{"formula": "MnCo2Pb", "sg": "Fm-3m", "case": "-0.75% uniaxial strain along [001]", "xc": "DFT (PBEsol)", "calculated E_gap [eV]": 0.00}
{"formula": "Hf2TaZrS8", "sg": "P3m1", "xc": "optB88-vdW", "density of states within about 0.4 eV of the Fermi energy [states/eV per atom]": 0.252}